Simulation summary

With r2SCAN+rVV10, we obtain for RbHg2BSe4 (space group I222) a hole effective mass along the c axis of 0.97 m_0, an effective mass of holes in the b direction of 1.3 m_0 and a hole effective mass along a of 1.9 m_0.
Calculations on AuGaO2 (space group P63/mmc) with DFT (r2SCAN) yield an in-plane (ab) hole effective mass of 0.49 m_0 and a hole effective mass along the c axis of 2.4 m_0.